First-principles data

* rhenium (P6₃/mmc, #194), free-standing 0.72 nm thick (10-10) film, 6-atomic-layer slab, Re termination on both sides, each cut 0.80 Å above the adjacent layer, 300 K, current ∥ [0001]: r²SCAN (remark: not checked against measurements) ballistic conductance per width (Fermi level shifted by -0.2 eV) 12.0 G₀/nm, ballistic conductance per width (Fermi level shifted by -0.1 eV) 10.8 G₀/nm, ballistic conductance per width (Fermi level shifted by +0.1 eV) 8.55 G₀/nm, ballistic conductance per width (Fermi level shifted by +0.2 eV) 7.88 G₀/nm
* gas-phase oxidative addition NbCp(CO)3 + SiH2Cl2 → NbH(SiHCl2)Cp(CO)3: ωB97M-V//ωB97X-D3(BJ) (remark: this method missed its lab check on activation energies) transition-state enthalpy at 298 K (relative to the separated reactants, singlet path, step 2 of 2) -98.9 kJ/mol
* homogeneous gas-phase protolytic reaction between YCl₃ and H₂O₂ producing Y(OOH)Cl₂ and HCl: ωB97X-D3(BJ) Y-Cl distance (reacting bond in the first reactant) 2.43 Å, Y-Cl Mayer bond order (reacting bond in the first reactant) 1.02, Hirshfeld charge on the Y in the first reactant 0.87 e, H-O distance (reacting bond in the second reactant) 0.97 Å, H-O Mayer bond order (reacting bond in the second reactant) 0.98
* titanium-doped α-Ga₂O₃ (R-3c), 6.25% Ga-site substitution, 2.6×10²¹ cm⁻³, periodic array of neutral dopants, undoped r2SCAN lattice, site symmetry 1, no SOC: HSE06 on r²SCAN geometries (remark: not checked against measurements; another form is close in energy, and other methods may prefer it; other states lie between the host-like edges) theoretical change in the band gap on doping (between the host-like band edges) 0.258 eV, theoretical gap between the doped cell's filled and empty bands (at the sampled k-points) 1.578 eV
* pristine (111) facet of Rh, ordered monolayer of the alcohol C10H5F17O (R-OH → RO* + ½ H2, R = 1H,1H,2H,2H-perfluorodecyl), 2.68 molecules per square nanometre, with 1 in the computational cell: optB88-vdW on rev-vdW-DF2 geometries (remark: this kind of calculation missed its lab check; such changes were mostly too negative; noisy by about 0.05 eV) change in work function on coating -0.68 eV
* bare Au(111), C atom (in C2H6N; bonded to 3 H and N; one of 2 alike) of the adsorbed product of the step SiMe3(NMe2) → SiMe3* + NMe2*, coverage 0.86 per nm²: RPBE ΔSCF on r²SCAN+rVV10 geometries (remark: not checked against measurements; the real surface's full reconstruction is left out; the product may have lower forms) core-level C 1s binding-energy shift (relative to C bonded to 3 H and N in gaseous SiMe3(NMe2), after adding the adsorbate-free surface's work function) -1.38 eV
* zinc-blende ZnSe (F-43m), Cl on Se's site next to interstitial H, charge 0, C2v symmetry, local vibrational mode: the 4th highest of 4: r²SCAN (remark: may lie within the host's longitudinal optical band) harmonic wavenumber 253 cm-1
* 4H-silicon carbide (P6₃mc, #186), silicon-on-carbon antisite neighboring the fluorine interstitial (Si_{C}–Fᵢ), quasi-cubic (k) C site, total magnetic moment 1 μB for q = +2 and 0 μB for q = +1, metastable configuration for q = +2: r²SCAN (remark: one charge is never the lowest (negative U); one charge would lose its carrier to a band; such values missed their lab check) relaxation energy (charge +2, from the geometry of charge +1) 0.25 eV, Huang Rhys factor (charge +2, from the geometry of charge +1) 5.2, effective phonon energy (charge +2, along the +2/+1 configuration coordinate) 37 meV, relaxation energy (charge +1, from the geometry of charge +2) 0.34 eV, Huang Rhys factor (charge +1, from the geometry of charge +2) 6.9, effective phonon energy (charge +1, along the +2/+1 configuration coordinate) 41 meV
* titanium nitride (Fm3̄m, #225), B step (close-packed, with a triangular microfacet) on the Ti-ended (111) surface, monolayer-high unreconstructed step from the (332) vicinal surface, terrace width 13.8 Å, most stable edge termination in PBEsol for μ midway between the elemental limits, lowest-coordinated edge atom Ti (CN 3), N excess of 0.67 atoms per step period over bulk plus terraces: GGA-PBEsol lowering of the step energy by relaxation (per period) 382 meV, number of missing neighbours per period (within 2.53 Å, beyond the terraces') 0.00, step period 2.98 Å, step height 2.43 Å
* amorphous In-Ga mixed oxide with a molar In-to-Ga ratio of 1:2, Ga atom (bonded to 5 O at 1.88 to 1.94 Å), melt-quench model no. 4, without defects: LAK on r²SCAN geometries (remark: such values missed their lab check; a learned potential made the glass) quadrupole coupling C_Q of ⁷¹Ga 9.1 MHz
* Ruddlesden-Popper Sr5Ti4O13 with 2 Zr for Ti in 2 formula units, lowest arrangement found, stress-free, space group Cc, the ideal Ruddlesden-Popper cell's axes a ≤ b: GGA-PBEsol (remark: not checked against measurements; the cell is polar, so this may be a frozen ferroelectric's response; includes local shifts around the defects) ionic polarization from formal charges 4.2 μC/cm²
* clean GaAs(110), etch step CH3Cl(g) → CH3 (on 1 As) + Cl (on 1 Ga) (CH3Cl breaking its C-Cl bond), periodic slab with a lateral area of 1.35 nm²: rev-vdW-DF2//r²SCAN+rVV10 (remark: not checked against measurements) adsorption energy before reaction (negative if bound) -0.44 eV, reaction energy (from the separated reactants to the product) -1.33 eV
* pristine (0001) facet of Co, ordered monolayer of the carboxylic acid C12H22O2 (R-COOH → RCOO* + ½ H2, R = undec-10-enyl), 5.44 molecules per square nanometre, with 2 in the computational cell: optB88-vdW on rev-vdW-DF2 geometries (remark: not checked against measurements; uncertain by about 0.2 μB) change in the ferromagnetic slab's spin moment on coating -0.1 μB per molecule
* O diffusion along the coincidence interface of Mo(110) with N-terminated WC-type TaN(0001), matched at 15:14 surface cells, rotated by 0.4°, TaN strained by 1.4% and -0.7%: GGA-PBEsol (remark: the same calculation in r2SCAN missed its lab check; an idealized interface; metastable, as the host can rebuild around the defect) energy of the interstitial O above the most stable state of O there 0.00 eV
* ZrSiO4 (I41/amd), interstitial H, charge +1, C1 symmetry, local vibrational mode: the 2nd highest of 4, a bend or wag of H across its bond to O: r²SCAN share of the mode's kinetic energy (on the defect's H) 0.90, share of the mode's kinetic energy (on an O 1.00 Å from the defect's H) 0.05, share of the mode's kinetic energy (on a nearby Si) 0.02, angle of the motion from the c axis (for the defect's H) 64 degrees
* hydrolytic cleavage of the germanium–silicon bond of the SiGe model compound Ge(SiH₃)(OH)₂-SiH₃ by H2O in an aqueous medium, neat H₂O, associative path, 4 added explicit H₂O: ωB97M-V/SMD//B3LYP-D4 (remark: this method missed its lab check; ωB97M-V's barriers for Ge and SiGe are far above those from measured etch rates) gas-phase electronic part of the Gibbs energy barrier at 25 °C 110.7 kJ/mol, continuum solvation part of the Gibbs energy barrier at 25 °C 2.0 kJ/mol, zero-point part of the Gibbs energy barrier at 25 °C -9.5 kJ/mol, thermal enthalpy part of the Gibbs energy barrier at 25 °C -4.5 kJ/mol, entropic (-TΔS) part of the Gibbs energy barrier at 25 °C 58.6 kJ/mol